Simulation summary

Zn<sub>2</sub>SnS<sub>4</sub> in I-42m
functional: derived from the RPA on formation and cohesion (on r2SCAN's orbitals)
RPA-calculated energy of formation per atom of sulfur: -1.37 eV